When dissolved Nb in Os (P63/mmc) is calculated with DFT-r2SCAN (remark: this method missed its lab check on differences between solutes), the activation energy for vacancy-mediated diffusion at equilibrium, referenced to the most stable site is 6.27 eV.
When F on O's site next to Si on Hf's site in monoclinic HfO2 (P21/c) (charge 0, spin 1/2, on the O site with 3 Hf at a mean 2.08 Å, about C1 symmetry, nucleus: O with 3 Hf at 2.09 to 2.16 Å, 2.49 Å from the atom with the most spin) is calculated with r2SCAN on HSE06 geometries (remark: the sign means little, as η is near 1), the ¹⁷O nuclear quadrupole coupling e²Qq/h is 0.37 MHz.
We ran rev-vdW-DF2//r2SCAN+rVV10 on the reaction 1/2 Br2(g) → Br(surface) on initially bare Si-Co-Si-trilayer-terminated CoSi2(111) after adsorption of 16.4 Br per nm² (surface unit cell of 1.10 nm²) (remark: not checked against measurements; a rebuilt layer, which a real surface needn't reach; r2SCAN+rVV10's magnetism here may be an artefact) and found that its mean energy of reaction for building up this coverage from zero is -1.09 eV and its coverage-averaged reaction energy, 12.8 nm⁻² → this coverage is -0.28 eV.
When an O atom (bonded to 1 In and 2 Ga; 2.70 Å from the defect) at interstitial H (charge -1; as H on metal; nearest metals In at 1.8 Å, Ga at 2.9 Å, Ga at 3.0 Å, Ga at 3.2 Å and Ga at 3.3 Å) in amorphous oxide of In and Ga in the atomic ratio 1:1 is calculated with LAK on r2SCAN geometries (remark: such values missed their lab check; a learned potential made the glass; usually not the lowest form at this charge), the ¹⁷O quadrupole coupling constant (C_Q) is 4.88 MHz.
When the reaction NiCp(NO)* → Ni(NO)* + (Cp)* on Ni-terminated δ-Ni2Si(100) (axes b < a < c) is calculated with harmonic transition-state theory on r2SCAN+rVV10//rev-vdW-DF2 (remark: the same calculation in rev-vdW-DF2 missed its lab check on barriers; an adsorbate's ring lies on the surface, and has nearly left its metal), the log10 of the forward rate coefficient in s⁻¹ at 200 °C is 0.5, the log10 of the forward rate coefficient in s⁻¹ at 300 °C is 2.7 and the log10 of the forward rate coefficient in s⁻¹ at 400 °C is 4.3.
When Si–N scission in SiCN by F⁻(aq) with NH4⁺(aq) (cluster model: Si(CH3)2(NH2)-NHSiH3) (with 3 extra water molecules treated explicitly, 1 mol L⁻¹ preassembled etchant, via an associative pathway) is calculated with ωB97M-V/SMD//B3LYP-D4 (remark: this method missed its lab check; ωB97M-V's Si-N barriers are far below those from measured etch rates), the gas-phase electronic component of the free-energy barrier at 25 °C is 11.6 kJ/mol, the solvation part of ΔG_act (continuum model, T = 25 °C) is -2.7 kJ/mol, the contribution of the zero-point energy change to the free energy of activation at 25 °C is 2.5 kJ/mol, the thermal enthalpy part of the Gibbs energy barrier at 25 °C is -1.2 kJ/mol and the −TΔS‡ at 25 °C is 56.3 kJ/mol.
We ran DFT-r2SCAN on Er_La in rhombohedral LaAlO3 (remark: this charge state isn't settled) and found that its shortest Er–O separation, defect charge +2 is 2.28 Å, its Er off-site displacement, q = +2 is 0.34 Å, its shortest Er–O separation, defect charge +1 is 2.37 Å and its Er off-site displacement, q = +1 is 0.20 Å.
When Lu-doped monoclinic Hf0.5Zr0.5O2 (P21/c) with Lu on 6.25% of cation sites and charge-compensating vacancies on 1.56% of O sites (lattice-matched to the polar phase's (001) plane under -2% biaxial strain, own minimum-energy orientation, cation disorder from a single Hf15Zr15Lu2O63 SQS) is calculated with DFT-r2SCAN (remark: not checked against measurements), the ΔE vs. polar Pca21 film is -37.1 meV per formula unit.
When P on Si's site near the interface of HfSiO4 on Si(001) (3.2 Å into the Si from interface 1, the upper (001) face of Si against HfSiO4) is calculated with DFT-HSE06 (remark: one site in one model; this method missed its lab check), the thermodynamic charge-state transition energy (+1/0) from the top of the silicon valence band is 1.10 eV.
We ran LAK on r2SCAN geometries on an O atom (bonded to 2 In and 1 Ga at 1.84 to 2.13 Å) in a-InGaZnO (In:Ga:Zn = 3:2:1) (sample 6, generated by quenching, no defect introduced) (remark: such values missed their lab check; a learned potential made the glass) and found that its ¹⁷O quadrupole coupling constant (C_Q) is 5.45 MHz.
When Ca,Nb-codoped polar orthorhombic HfO2 (Pca2₁) with 6.25% Ca and 12.5% Nb on the cation sites (stress-free, one Hf26Nb4Ca2O64 SQS, homogeneous ferroelectric reversal along the tetragonal-mediated path) is calculated with r2SCAN+rVV10 (remark: not checked against measurements; the tetragonal structure is distorted), the energy barrier for polarization reversal is 60.5 meV per formula unit, the ΔE(reversed − initial), same dopant site occupancy is -17.5 meV per formula unit and the Ps = ΔP/2 along the c axis is 52.8 μC/cm2.
We ran DFT-r2SCAN on interstitial O near the interface of SiO2 on Si(111) (0.9 Å into the Si from interface 1, bonded to 2 Si at charge 0, Fermi level at the VBM of Si, against O2 molecules) (remark: one site in one model; the defect moves or rebonds away from this site; not checked against measurements) and found that its formation energy of the 0 charge state is -3.38 eV.
When CH2NCH on the Al-terminated (10-11) surface of Ni2Al3 is calculated with rev-vdW-DF2, the d_min(C–Al), adsorbate C to surface Al is 2.01 Å, the d_min(N–Al), adsorbate N to surface Al is 1.97 Å, the longest C-H bond length in the adsorbate is 1.11 Å and the longest C-N bond length in the adsorbate is 1.44 Å.
When a C atom (in a molecule with no bond to the surface; bonded to 3 C and Hf; one of 2 alike) of intact adsorbed Hf(MeCp)2Me(OMe) on hydroxylated α-Al2O3(0001), with 15.3 bridging OH per nm² (coverage 0.73 per nm²) is calculated with r2SCAN+rVV10, the shortest C–C bond is 1.41 Å, the longest C–C bond is 1.49 Å, the d_C-Hf is 2.54 Å and the z coordinate relative to the highest non-hydrogen atom of the slab without adsorbate is 3.8 Å.
We ran DFT-r2SCAN on diffusive transport of fluorine along the Σ3[1-10](111) symmetric tilt GB in copper (fcc) (remark: this method missed its lab check) and found that its energy of substitutional F relative to the lowest-energy F configuration there is 0.00 eV, its energy difference between the substitutional F–vacancy pair on Cu sites and the most stable state of F there is 0.45 eV and its ΔE(F_i) relative to the most stable F state there is 0.82 eV.
When Cd on B's site at the B core of the 30° Shockley partial in As1 B1 (F-43m) (Burgers vector 1/6⟨112⟩, line along ⟨110⟩, glide plane (111), core structure: glide set, with its core atoms paired along the line, one defect per 13.5 Å of line) is calculated with HSE06 on r2SCAN geometries (remark: the same calculation in r2SCAN missed its lab check in Si; includes the potential of a charged line, which depends on the cell), the Eb to the dislocation (q = -1, Eb > 0 attractive) is 1.03 eV and the Eb to the dislocation (q = +1, Eb > 0 attractive) is 1.77 eV.
We ran ωB97X-D3(BJ) on the ligand-exchange pathway from Ta(CH3)F4 + Al(CH3)3 to Ta(CH3)2F3 + Al(CH3)2F in the gas phase and found that its length of the reacting Ta–F bond in the first reactant is 1.88 Å, its MBO of the reacting Ta–F bond in reactant 1 is 1.02, its Ta Hirshfeld charge (first reactant) is 0.94 e, its r(Al-C) for the reacting bond of reactant 2 is 1.96 Å, its Mayer's bond order for the reacting aluminum-carbon bond in the second-listed reactant is 1.05 and its Hirshfeld atomic charge q(Al) in the second reactant is 0.59 e.
When an O atom (of a hydroxyl; neighbours Ga at 2.00 Å (which has 5 O), In at 2.14 Å (6 O); H at 1.022 Å; 1.02 Å from the defect) at interstitial H (charge -1; as a hydroxyl; nearest metals In at 2.3 Å, Ga at 2.5 Å, Ga at 2.6 Å, Ga at 2.7 Å and Zn at 3.0 Å) in a-InGaZnO (In:Ga:Zn = 2:3:1) is calculated with LAK ΔSCF on r2SCAN geometries (remark: a learned potential made the glass; metals trap two of the electrons, and in HSE06 such forms are almost never as stable as charge +1; includes a lasting rearrangement of the glass; without the cell's charged background, about 0.2 eV higher per unit of positive charge), the ΔEB(O 1s) with respect to the pristine-film O average is 0.03 eV.
We ran TASK on a single germanium vacancy near the boundary between SiO2 and (110) Si0.75Ge0.25 pseudomorphically strained to silicon (z = 2.9 Å into Si0.75Ge0.25, with z = 0 at interface 1, site surrounded by 1 Ge and 3 Si nearest neighbours) (remark: one site in one model; the same calculation in HSE06 missed its lab check) and found that its Et − Ev (-1/-2), Si0.75Ge0.25 is 0.73 eV.
When the reaction Ti(CH3)Cl3* → Ti(CH2)Cl3* + H* on Al-terminated γ-TiAl(110) precovered with 3.7 CH3CH(CH2)CH3 per nm² (1.37 nm² cell) is calculated with harmonic transition-state theory on optB88-vdW//rev-vdW-DF2 (remark: the same calculation in rev-vdW-DF2 missed its lab check on clean surfaces' barriers; the layer rearranges into a higher form than its reference, and a lower one may exist; the barrier may be too high, as the path starts above the reactants' lowest state; the surface itself rearranges; may include a further rebuilding of the surface; may be too fast, as any rise to the separated fragments isn't counted), the log10 of the forward rate coefficient in s⁻¹ at 200 °C is 9.2, the log10 of the forward rate coefficient in s⁻¹ at 300 °C is 10.0 and the log10 of the forward rate coefficient in s⁻¹ at 400 °C is 10.5.
When the reaction RhCp(CO)* → Rh(CO)* + (Cp)* on Rh(111) is calculated with harmonic transition-state theory on rev-vdW-DF2 (remark: this method missed its lab check on barriers; an adsorbate's ring lies on the surface, and has nearly left its metal; DFT didn't follow the whole path), the log10 of the forward rate coefficient in s⁻¹ at 200 °C is 5.7, the log10 of the forward rate coefficient in s⁻¹ at 300 °C is 7.0 and the log10 of the forward rate coefficient in s⁻¹ at 400 °C is 8.0.
We ran ωB97M-V//ωB97X-D3(BJ) on the gas-phase silylation IrCl3 + SiH2Cl2 → Ir(SiHCl2)Cl2 + HCl (remark: not checked against measurements; strong spin-orbit coupling is left out) and found that its molar reaction enthalpy ΔrH at T = 298 K is -97.6 kJ/mol, its Gibbs free energy of reaction at 100 °C and 1 bar is -89.2 kJ/mol, its Gibbs free energy of reaction at 200 °C and 1 bar is -86.4 kJ/mol, its Gibbs free energy of reaction at 300 °C and 1 bar is -83.6 kJ/mol and its Gibbs free energy of reaction at 400 °C and 1 bar is -80.8 kJ/mol.
We ran PBEsol on rescaled r2SCAN geometries on a free-standing 0.61 nm diameter [0001] nanowire of Al3 Cu2 (P-3m1) (10-atom Al6Cu4 repeat unit, axial transport at 300 K) (remark: not checked against measurements; partly reconstructed from the ideal cut; gapped, so only thermal carriers conduct and the value is very unsure) and found that its ballistic conductance Gb is 0.0508 G₀, its Sharvin conductance per unit cross section GSh/A is 0.0135 ×10¹⁵ S/m², its bulk-normalized ballistic conductance per area is 0.0236 and its electrical conductivity normalized to the bulk value for the same constant relaxation time is 0.0078.
We ran optB88-vdW//rev-vdW-DF2 on the reaction Ir(CH2CHCHCH2)(Cp)* + O* → Ir(cyclo[CCHCHCHCH])(CH2CHCHCH2)* + OH* on Ir(211) precovered with 7.7 O per nm² (1.82 nm² surface supercell) (remark: the same calculation in rev-vdW-DF2 missed its lab check on clean surfaces' barriers; the clean surface's cell may differ in width) and found that its change in transition-state energy from the clean surface, with both energies relative to the gas is 2.95 eV.
When Ta_i in zinc-blende GaAs (F-43m) (charge +2, spin 3/2, about Td symmetry, nucleus: As with 4 Ga at 2.48 to 2.54 Å and 1 Ta at 2.84 Å, 2.84 Å from the atom with the most spin, mean of 6 alike) is calculated with r2SCAN on HSE06 geometries (remark: the isotropic part lacks core polarization; in a test radical the isotropic part was over 25% off the all-electron value), the A_iso(⁷⁵As) is 6.79 MHz and the ⁷⁵As anisotropic hyperfine constant b (A∥ = a + 2b) is 12.6 MHz.
When an O atom (of a hydroxyl; neighbours Ga at 1.93 Å (which has 4 O), In at 2.28 Å (7 O); H at 1.003 Å; 1.0 Å from the defect) at interstitial H (charge -1; as a hydroxyl; nearest metals Ga at 2.4 Å, In at 2.6 Å, Ga at 2.7 Å, Ga at 2.8 Å and Ga at 3.1 Å) in amorphous oxide of In and Ga in the atomic ratio 1:2 is calculated with HSE06 on r2SCAN geometries (remark: such values missed their lab check; a learned potential made the glass; metals trap two of the electrons, and in HSE06 such forms are almost never as stable as charge +1; includes a lasting rearrangement of the glass), the ¹⁷O quadrupole coupling constant (C_Q) is -4.34 MHz and the electric field gradient asymmetry parameter is 0.87.
When the reaction O-SiHCl2* + H2O → O-SiHCl(OH)* + HCl (co-reactant's ligand exchange; following O-H* + SiHCl3 → O-SiHCl2* + HCl; the grafted Si is bonded to one O of the surface) on amorphous InGaZnO4 with a surface OH concentration of 6.9 per nm² (surface cell area 1.16 nm²) is calculated with transition-state theory on HSE06-D3(BJ)//r2SCAN+rVV10 (remark: r2SCAN+rVV10 missed its lab check on barriers; a higher saddle may lie on the way; a lower path may exist; one patch of a glass that a learned potential made), the log10 of the rate constant in s⁻¹ from the adsorbed state at 300 °C is 1.1 and the log10 of the rate constant in s⁻¹ from the adsorbed state at 400 °C is 2.7.
When the reaction Ru(CH2CHCHCH2)(PhEt)* + O* → Ru(CH2CHCHCH2)* + cyclo[C(CH2CH3)(O)CHCHCHCHCH]* on Ru(0001) precovered with 5.0 O per nm² (1.59 nm² cell, PhEt: ethylbenzene) is calculated with harmonic transition-state theory on rev-vdW-DF2 (remark: this method missed its lab check on clean surfaces' barriers; a pose with a barely broken bond is lower; an adsorbed state may be short-lived; the barrier may be far too high, as the path may not begin at the reactant's lowest pose; the barrier may be too low, as DFT didn't follow the whole path; DFT didn't follow the whole path; may be too fast, as any rise to the separated fragments isn't counted), the log10 of the forward rate constant in s⁻¹ at 200 °C, per site at unit coverages is -1.8, the log10 of the forward rate constant in s⁻¹ at 300 °C, per site at unit coverages is 0.8 and the log10 of the forward rate constant in s⁻¹ at 400 °C, per site at unit coverages is 2.6.
We ran RPBE on r2SCAN geometries on Pt diffusing by the vacancy mechanism in B2 Hf1 (P6/mmm) (substituting for Hf, as a complex with a vacant Hf site) (remark: not checked against measurements; may not be converged with the cell's size) and found that its solute–vacancy binding enthalpy at 0 K (positive when the pair is bound) is 0.47 eV.
When AlH(CH3)2Cl* → AlH(CH3)2* + Cl* on Al/Cu-terminated θ-CuAl2(101) is calculated with harmonic transition-state theory on r2SCAN+rVV10//rev-vdW-DF2 (remark: the same calculation in rev-vdW-DF2 missed its lab check on barriers; a bond is so stretched that an adsorbate may be little more than its pieces), the log10 of the forward rate coefficient in s⁻¹ at 200 °C is 7.8, the log10 of the forward rate coefficient in s⁻¹ at 300 °C is 8.7 and the log10 of the forward rate coefficient in s⁻¹ at 400 °C is 9.3.
When an added Ga atom (bonded to 3 Ga at 2.37 to 2.38 Å and 1 Al at 2.39 Å; 5.0 Å into the Al0.25Ga0.75As from the interface) at Ga on As's site (charge -2; 5.0 Å into the Al0.25Ga0.75As from the interface) in a stack of pseudomorphic Al0.25Ga0.75As layer on a GaAs(001) substrate is calculated with PBEsol ΔSCF on HSE06 geometries (remark: atoms' shifts narrowly missed their lab check; one small model of the interface; the alloy is an ordered stand-in; includes this model's interface dipole), the Ga 2p core-level shift (CLS) from the mean binding energy inside the GaAs in the absence of the defect is -2.15 eV, the gallium 2p chemical shift excluding final-state screening, referred to the average photoemission line inside the GaAs without the defect is -1.64 eV and the contribution of final-state effects to the gallium 2p XPS peak shift from the mean position inside the GaAs without the defect is -0.51 eV.
We ran DFT-HSE06 on O_i in Bi3 Sb1 Te6 (R-3m) (alloy with an ordered atomic arrangement) (remark: a charge may not be stable; a lower state may be missing; spin-orbit coupling matters here, and is left out; this method missed its lab check) and found that its ε(2−/0) − Ev is 0.52 eV and its Ec − ε(2−/0) is 0.20 eV.